{"formula": "rhombohedral germanium(II) telluride", "case": "biaxially strained by +1% in the (0001) plane, cell otherwise fixed", "xc": "GGA-PBEsol", "ΔE vs. the undeformed cell [meV/atom]": 2.007, "mean in-plane stress (negative in compression) [GPa]": 1.202}
{"formula": "trigonal silver aluminium diselenide", "sg": "P3m1", "case": "biaxial ε_∥ = -1.5%, (0001) plane", "xc": "OFR2", "ΔE vs. the undeformed cell [meV/atom]": 4.121, "mean in-plane stress (negative in compression) [GPa]": -2.046}
{"formula": "Ti5MoCo4", "sg": "P4/mmm", "case": "+1.5% biaxial strain in the (110) plane", "xc": "MACE-MPA-0 (machine-learned potential)", "ΔE vs. the undeformed cell [meV/atom]": 3.608, "mean in-plane stress (negative in compression) [GPa]": 2.716}
{"formula": "Mo2SSe2Te", "sg": "R3m", "case": "+2.4% biaxial strain in the (0001) plane, other dimensions held", "xc": "rVV10", "ΔE vs. the undeformed cell [meV/atom]": 14.84, "mean in-plane stress (negative in compression) [GPa]": 4.351}